HfZrCu6 in R-3, (11-20) surface, 11.1 Å film by HSE06 hybrid DFT → density of states N(E) averaged over approximately E_F ± 0.2 eV 0.338 states/eV per atom
NbAu₂ in P6/mmm, zirconium on the gold site, with 8.33% zirconium by HSE06 hybrid DFT → density of states N(E) averaged over approximately E_F ± 0.4 eV 0.464 states/eV per atom
Pb₂TaRuO₆ (11-20) surface in R-3, 8.5 Å thick film by r²SCAN+rVV10 → E_vac − E_CBM 4.40 eV
Ga3NPSb in Imm2, (100) surface, 7.3 Å film by r²SCAN+D3(BJ)-ATM → electron work function 4.46 eV